Simulation summary

SnGeHf2O6, sheet, +1.5% biaxial strain in its plane / SCAN / CBM effective mass: 1.07 m_0
ordered Cu3CrO4Br0.5Cl0.5 in P4mm / PET-OMat-S (machine-learned potential) (remark: without LO-TO splitting) / highest-frequency Γ mode without LO–TO splitting: 586 cm-1